First-principles data

Compound & Symmetry & Case & Method & Calculated bandgap energy [eV] \\
\hline
La$_4$PtO$_8$ & Cmmm, #65 & - & M06-HF & 10.04 \\
Au$_2$CuAlTe$_4$ & Aem2, #39 & under an applied pressure of 0.5 GPa & DFT-LDA & 0.00 \\